Q: What does r²SCAN give for Na in an interstitial position in Al₃YN₄ (Cm, #8) (ordered phase of the alloy)?
A: The net atomic charge of Na from Bader analysis, defect charge state +1 is 0.81 e.

Task: estimate the r2SCAN+rVV10 result for Na in an interstitial position in GeAsSe (Pnna, #52).
Answer: net atomic charge of Na from Bader analysis, defect charge state +1 0.84 e

Task: estimate the r2SCAN+rVV10 result for As-site Na in arsenic triselenide (C2/m, #12) (at the 4i position with 3 Se nearest neighbours at 2.47 Å on average).
Answer: net atomic charge of Na from Bader analysis, defect charge state 0 0.85 e and net atomic charge of Na from Bader analysis, defect charge state -2 0.84 e

Q: What does r²SCAN give for Na in an interstitial position in Al₇BN₈ (Cm, #8) (ordered phase of the alloy)?
A: The net atomic charge of Na from Bader analysis, defect charge state +1 is 0.79 e and the net atomic charge of Na from Bader analysis, defect charge state 0 is 0.80 e.

Task: estimate the r²SCAN result for Na in an interstitial position in diamond (carbon) (remark: this charge state isn't settled).
Answer: net atomic charge of Na from Bader analysis, defect charge state -1 0.74 e

Q: What does r2SCAN+rVV10 give for Na on W's site in 2H-WS2 (P63/mmc)?
A: The net atomic charge of Na from Bader analysis, defect charge state 0 is 0.81 e and the net atomic charge of Na from Bader analysis, defect charge state -2 is 0.81 e.

Q: What does r²SCAN give for Na in an interstitial position in wurtzite beryllium oxide (P6₃mc, #186)?
A: The net atomic charge of Na from Bader analysis, defect charge state +1 is 0.80 e.

Q: What does r²SCAN give for interstitial Na in WO3 (P21/c)?
A: The net atomic charge of Na from Bader analysis, defect charge state +1 is 0.89 e.